A W dopant on a Ga site (W_Ga) in gallium nitride (GaN) (charge +2, spin 1/2, about Cs symmetry, nucleus: Ga with 4 N at 1.92 to 2.00 Å, 3.27 Å from the atom with the most spin, mean of 2 alike) was studied in HSE06 (remark: the isotropic part lacks core polarization), where its isotropic hf interaction constant a of ⁶⁹Ga equals 107 MHz and its Ga-69 dipolar hyperfine constant A_dip (A∥ = A_iso + 2A_dip) equals 6.72 MHz.
Within RPBE on r2SCAN geometries, Ta diffusing by the vacancy mechanism in Al3Ru2 [I4/mmm] (substituting for Al, as a complex with a vacant Al site) (remark: not checked against measurements; a lower, disordered structure isn't counted; activation energies built on it missed their lab check) is found to have a migration energy in the (001) plane of 1.34 eV, an upper bound on the barrier to 3D long-range migration, Em of 3.62 eV and a highest saddle-point energy for solute jumps, relative to the most stable solute–vacancy pair of 1.34 eV.
Within unimolecular rate theory on ωB97M(2)//PBE0-D3(BJ), gaseous Pt(CH3)3Cp (10 Pa diluted in 100 Pa N2) (remark: the same calculation in ωB97M-V missed its lab check on main-group rates; faster routes may be missing) is found to have a log10 of an upper bound on the total one-step unimolecular decomposition rate in s⁻¹ at 300 °C of -2.1 and a log10 of an upper bound on the total one-step unimolecular decomposition rate in s⁻¹ at 400 °C of 1.0.
interstitial H in amorphous In-Si oxide (In:Si = 5:1) (mean over 6 sites with 2 In around the site) was studied in HSE06 (remark: a learned potential made the glass; probably too shallow; leaves out levels buried in the valence band), where its occupied Kohn-Sham level of H relative to the CBM, charge state -1 equals -2.10 eV.
A Ga atom (bonded to 4 O; 3.18 Å from the defect) at an O vacancy (charge 0; the missing O was bonded to 2 Ga and 2 Zn; nearest metals Ga at 1.3 Å, Zn at 1.8 Å, Zn at 2.0 Å, Ga at 2.4 Å and Ga at 3.2 Å) in amorphous oxide with a metal composition of In:Ga:Zn = 1:2:1 was studied in r²SCAN (remark: not checked against measurements; a learned potential made the glass; includes a lasting rearrangement of the glass; with the core hole its sign may differ), where its Ga 1s binding energy shift without final-state effects, relative to the Ga average in the defect-free film equals -0.11 eV and its initial-state ΔBE(Ga 1s) vs. the same atom without the defect equals -0.02 eV.
the aqueous cleavage of the Si-O bond of SiF3-OH by water (helped by H3PO4) (3 further explicit waters, etchant at 1 mol/L, an alternative to the lowest path found, associative path) was studied in LC-ωPBE-D3(BJ)/SMD//B3LYP-D4 (remark: this method missed its lab check; a structure keeps a stray imaginary mode), where its free energy of activation ΔG_act (25 °C, max. rise from reactants or any prior minimum) equals 44.8 kJ mol⁻¹.
Within HSE06, an O vacancy with added F near the interface of amorphous La2O3 on amorphous SiO2 (1.8 Å into the amorphous La2O3 from interface 1) (remark: one site in one model; the defect moves or rebonds away from this site; a lower structure may be missing; includes a wider rearrangement of the stack; not checked against measurements) is found to have a binding energy Eb referenced to an isolated F atom, positive for a bound state, with the defect charge unchanged at +2 of 3.65 eV and an E_bind of F (isolated-atom reference, positive = stable against loss of the atom), EF at mid-gap of amorphous La2O3 of 5.13 eV.
Within r²SCAN, an In atom (bonded to 5 O; 3.67 Å from the defect) at an O vacancy (charge +2; the missing O was bonded to 3 In; nearest metals In at 2.5 Å, In at 2.6 Å, In at 2.6 Å, In at 3.4 Å and In at 3.4 Å) in amorphous ternary oxide containing indium and zinc in a mole ratio of 5 to 1 (remark: not checked against measurements; a learned potential made the glass; without the cell's charged background, about 0.2 eV higher per unit of positive charge; with the core hole its sign may differ) is found to have an In 1s binding energy shift without final-state effects, relative to the In average in the defect-free film of -0.06 eV and an initial-state ΔBE(In 1s) vs. the same atom without the defect of 0.27 eV.
Within optB86b-vdW on r2SCAN geometries, Zn on Hf's site in HfB2 [P6/mmm] (rich limits set by the pure elements or spontaneous vacancies, ignoring other compounds) (remark: not checked against measurements; may not be converged with the cell's size) is found to have a defect formation energy of dissolved Zn, Hf-rich chemical potentials, bulk Zn reference of 4.59 eV and a defect formation energy of dissolved Zn, B-rich chemical potentials, bulk Zn reference of 1.47 eV.
Within r²SCAN, an In atom (bonded to 5 O; 3.78 Å from the defect) at an O vacancy holding two H (charge +2; as one H on metal and a hydroxyl; the missing O was bonded to 1 In and 2 Ga; nearest metals Ga at 1.9 Å, In at 1.9 Å, Ga at 3.1 Å, Ga at 3.2 Å and Ga at 3.6 Å) in amorphous oxide with a metal composition of In:Ga:Zn = 2:3:1 (remark: such values missed their lab check, which had only other elements; a learned potential made the glass; includes a lasting rearrangement of the glass) is found to have a nuclear quadrupole interaction constant C_Q(¹¹⁵In) of 204 MHz and an EFG asymmetry parameter η of 0.51.
A Ga atom (bonded to 5 O; 2.37 Å from the defect) at interstitial H (charge -1; as a hydroxyl; nearest metals Ga at 2.4 Å, Zn at 2.5 Å, Zn at 2.7 Å, Ga at 3.2 Å and Ga at 3.2 Å) in amorphous ternary oxide containing gallium and zinc in a mole ratio of 2 to 1 was studied in r²SCAN (remark: not checked against measurements; a learned potential made the glass; metals trap two of the electrons; without the cell's charged background, about 0.2 eV higher per unit of positive charge; with the core hole its sign may differ), where its Ga 1s binding energy shift without final-state effects, relative to the Ga average in the defect-free film equals 0.32 eV and its initial-state ΔBE(Ga 1s) vs. the same atom without the defect equals 0.00 eV.
An O atom (bonded to 2 In, 1 Ga and 1 Zn; 3.93 Å from the defect) at an O vacancy (charge +2; the missing O was bonded to 2 In and 1 Zn; nearest metals In at 2.3 Å, Zn at 2.6 Å, Zn at 2.8 Å, In at 2.9 Å and Zn at 3.2 Å) in amorphous oxide with a metal composition of In:Ga:Zn = 2:1:2 was studied in HSE06 on r2SCAN geometries (remark: such values missed their lab check; a learned potential made the glass), where its ¹⁷O QCC (C_Q) equals -1.73 MHz.
a restructured, hydroxylated tetragonal-phase SrTiO3(001) slab, SrO-terminated, with OH bridging pairs of Sr and lattice OH, with 6.6 HCl per square nanometre adsorbed (1.21 nm² slab cell) was studied in r2SCAN+rVV10 (remark: a rebuilt layer, which a real surface needn't reach; from a provisional projection), where its average ICOHP of the intact Sr–O back bonds before surface modification (lifted surface Sr bonded to 4 added Cl) equals -1.04 eV and its mean post-modification ICOHP of the unbroken back bonds to oxygen for a lifted surface strontium atom bonded to 4 of the added chlorine atoms equals -1.09 eV.
interstitial Si inside the layer in free-standing monolayer WSi2N4 was studied in HSE06 (remark: the same atoms are lower as another defect; not checked against measurements), where its binding energy of the free neutral atom to the sheet (positive if bound) equals -4.25 eV.
The band of the O-H stretch of weakly hydrogen-bonded OH bonded to Ga and In (one mode per cell) at the reacting site after the step O-H* + SiH3(NiPr2) → O-SiH3* + HNiPr2 on amorphous InGaZnO4 with a surface OH density of 6.9 nm⁻² (1.2 nm² per periodic cell) was studied in rev-vdW-DF2 (remark: one small patch, and a learned potential made the glass; the product may have lower forms), where its ⟨d⟩ of the stretching bonds equals 0.979 Å.
Within HISS, H_i near the Si3N4/GaN(1-100) interface (3.4 Å into the amorphous Si3N4 from interface 2, bonded to 1 N at charge +1, bonded to 1 Si at charge -1, Fermi level at the VBM of GaN, against H2 molecules) (remark: one site in one model; not checked against measurements) is found to have a formation energy (q = -1) of 4.37 eV.
Ga on C's site in C [Fd-3m] (net spin 1 μB at charge 0 and 0 μB at charge -1) was studied in r²SCAN (remark: from an extrapolated curve; such values missed their lab check), where its lattice relaxation energy in charge state 0, starting from the relaxed structure of charge state -1 equals 0.09 eV and its Huang–Rhys factor for lattice relaxation after the charge-state change -1 → 0, evaluated in charge state 0 equals 1.3.
Within RPBE//rev-vdW-DF2, Rh(CH2CHCH2)(CO)2 adsorbed on Si-terminated MnP-type RhSi(011) (axes b < a < c) precovered with 3.8 N(CH3)2 per nm² (1.58 nm² cell) (remark: the same calculation in rev-vdW-DF2 missed its lab check on clean surfaces) is found to have an adsorption energy E_ads (negative = bound) of 0.97 eV and a ΔΔE_ads vs. clean surface (positive = weaker binding) of 2.01 eV.
Within r²SCAN, an O atom (bonded to 4 In; 2.77 Å from the defect) at interstitial H (charge -1; as a hydroxyl; nearest metals In at 2.5 Å, In at 2.7 Å, In at 2.8 Å, In at 3.2 Å and In at 3.3 Å) in amorphous oxide with a metal composition of In:Ga:Zn = 4:1:1 (remark: not checked against measurements; a learned potential made the glass; metals trap two of the electrons, and in HSE06 such forms are almost never as stable as charge +1; includes a lasting rearrangement of the glass; without the cell's charged background, about 0.2 eV higher per unit of positive charge; with the core hole its sign may differ) is found to have an O 1s binding energy shift without final-state effects, relative to the O average in the defect-free film of 0.14 eV and an initial-state ΔBE(O 1s) vs. the same atom without the defect of -0.17 eV.
Within HSE06 on r2SCAN geometries, an O atom (neighbours Ga at 1.81 Å (which has 4 O), Ga at 1.83 Å (4 O), Ga at 2.04 Å (4 O); 2.42 Å from the defect) at an O vacancy holding two H (charge 0; as two H on metals; the missing O was bonded to 1 In and 2 Ga; nearest metals Ga at 2.0 Å, Ga at 2.2 Å, In at 2.3 Å, Ga at 2.8 Å and Ga at 3.5 Å) in amorphous ternary oxide containing indium and gallium in a mole ratio of 1 to 2 (remark: such values missed their lab check; a learned potential made the glass) is found to have a ¹⁷O QCC (C_Q) of 6.09 MHz and an EFG asymmetry parameter η of 0.64.
Within HSE06, the Y-La pair (Y_Hf–La_Zr) in HZO (HfZrO4) [Pc] (ordered alloy, lowest-energy configuration for each charge state) (remark: the pair may not be bound; not checked against measurements) is found to have a ΔE^f (q = -2, EF = Ev, hydrostatic, ΔV/V0 = -1.5%) of 453 meV, a ΔE^f (q = -2, EF = Ev, hydrostatic, ΔV/V0 = +1.5%) of -429 meV, a strain-induced shift in formation energy under -2% in-plane biaxial strain on (001), q = -2, EF = E_VBM of 772 meV, a strain-induced shift in formation energy under +2% in-plane biaxial strain on (001), q = -2, EF = E_VBM of -709 meV, a change in defect formation energy at -1% strain under uniaxial stress along [100], charge state -2, Fermi level at the VBM of 64 meV and a change in defect formation energy at +1% strain under uniaxial stress along [100], charge state -2, Fermi level at the VBM of -61 meV.
The ligand transfer F* + SiHCl(CH3)2 → H* + SiFCl(CH3)2, which hands H to a top Si atom (originally bonded to 3 O and 1 F) on amorphous SiO2 with 4.1×10¹⁴ F atoms/cm² (1.45 nm² slab cell) was studied in ωB97M-V//r2SCAN+rVV10 (remark: not checked against measurements; one patch of a glass that a learned potential made; the surface is metastable, as it has a lower form), where its ΔE_ads before reaction (negative if bound) equals -0.53 eV, its reaction energy at infinite separation of both reactants and products equals -0.03 eV, its final-state energy before desorption, relative to the separated reactants equals -0.49 eV and its desorption energy of the product molecule equals 0.46 eV.
Within PBEsol ΔSCF on r2SCAN+rVV10 geometries, a C atom (bonded to H and 2 C; one of 3 alike) of intact adsorbed pyridine on bare hexagonal La2O3(0001) surface (adsorbed at an areal density of 0.83/nm²) (remark: its lab check passed, but had no case like this; a little less sure, as it converged slowly) is found to have a C 1s core ionization energy (relative to the vacuum level of the surface with no adsorbate, calibrated using one experimental peak) of 290.35 eV.
the aqueous cleavage of the Si-Br bond of Si(SiH3)3-Br (a cluster model of silicon after a halogen's etch) by HF2⁻ (no further explicit waters, etchant at 1 mol/L, associative path) was studied in r2SCAN-D4/SMD//B3LYP-D4 (remark: this method missed its lab check; with so few waters the separated reactants lie too high, so the etchant seems too reactive), where its Gibbs free energy change for forming the intermediate adduct from the separated reactants at 25 °C equals -23.2 kJ mol⁻¹ and its Gibbs free energy change from the separated reactants to the product complex at 25 °C equals -36.9 kJ mol⁻¹.